Computed values

[r²SCAN on r²SCAN+rVV10 geometries] bare Rh(111), surface Rh atom (bonded to 9 Rh, and to N of the adsorbate; 0.1 Å above the adsorbate-free surface's top heavy atom; one of 4 alike) beside reacted Sn(NMe2)4 (split into C6H18N3Sn (on Rh) and C2H6N (on Rh)), coverage 1.01 per nm² (remark: other products may be lower): net Bader charge of the rhodium atom in the ground state = 0.12 e, final-state Bader charge of Rh, including the core-hole charge = -0.01 e, initial-state Rh 3d5/2 CLS range over like atoms (max − min) = 0.08 eV